- LaPdSi (P63/mmc): GGA-PBEsol energy of formation -0.9 eV/atom
- hexagonal V4C2AsSe (P-6m2, no. 187): HSE06 hybrid DFT (remark: doubtful: it includes the strain energy of another functional's geometry) energy of formation -0.7 eV/atom
- tetragonal CdPd6Hf (P4/mmm, no. 123): r2SCAN meta-GGA energy of formation -0.6 eV/atom
- rhombohedral Al5P2AsSb2 (R3m, no. 160): PET-OMat-S (machine-learned potential) energy of formation -0.3 eV/atom